Simulation summary

Task: estimate the rev-vdW-DF2 result for Al in place of one N atom 2.4 Å below the N-terminated ε-TaN(10-11) surface (remark: this method missed its lab check on pure metals; metastable, as a structure with a displaced host atom lies lower).
Answer: substitution energy (Al taken from solid Al, N returned to gaseous NH3 minus 3/2 H2) 6.71 eV and segregation energy relative to the equivalent site 4.8 Å below the surface (negative if this site is favored) -1.41 eV

Task: estimate the BEEF-vdW on rescaled rev-vdW-DF2 geometries result for Si in place of one Ni atom 0.5 Å below the Ni/Si-terminated NiSi(111) surface (axes b < a < c) (remark: the same calculation in rev-vdW-DF2 missed its lab check on pure metals; a host atom moved far off its site).
Answer: formation energy of substitutional Si on the Ni site, referenced to solid Si and ferromagnetic solid Ni 0.85 eV and segregation energy relative to the equivalent site 4.0 Å below the surface (negative if this site is favored) -1.43 eV

Q: What does r²SCAN+rVV10 on rescaled rev-vdW-DF2 geometries give for one Ni atom filling a single Ti vacancy 4.7 Å beneath the Si-terminated (111) facet of TiSi₂ (C54) (indexed with a < b < c) (remark: the same calculation in rev-vdW-DF2 missed its lab check on pure metals; the clean surface is partly reconstructed)?
A: The Ni-for-Ti replacement energy (reference states: ferromagnetic solid for Ni, elemental solid for Ti) is 2.24 eV.

Q: What does BEEF-vdW on rescaled rev-vdW-DF2 geometries give for N_Zr in ZrSi₂(021) (Si-terminated, site depth 4.6 Å) (axes c < a < b, N relaxes off the site) (remark: the same calculation in rev-vdW-DF2 missed its lab check on pure metals)?
A: The substitutional incorporation energy (N source: gaseous NH₃ minus 3/2 H₂, Zr sink: crystalline Zr) is 4.63 eV.